Computed values

low-density amorphous structure of InGaZnO₄ at 4.75 grams per cubic centimetre, 24 Ga atoms, quenched, defect-free, sample ID 7 by r²SCAN with semicore states (remark: such values missed their lab check; a learned potential made the glass) → site-averaged absolute value of C_Q for ⁷¹Ga (all Ga sites) 18.4 MHz, magnitude of the ⁷¹Ga quadrupole coupling constant C_Q averaged over the 18 atoms with 4 O nearest neighbors 19.0 MHz, magnitude of the ⁷¹Ga quadrupole coupling constant C_Q averaged over the 6 atoms with 5 O nearest neighbors 16.7 MHz
amorphous In-Ga-Zn oxide (In:Ga:Zn = 10:1:1), 6 Ga atoms, defect-free, quenched sample 1 by r2SCAN (remark: such values missed their lab check; a learned potential made the glass) → site-averaged absolute value of C_Q for ⁷¹Ga (all Ga sites) 17.0 MHz, magnitude of the ⁷¹Ga quadrupole coupling constant C_Q averaged over the 5 atoms with 4 O nearest neighbors 16.0 MHz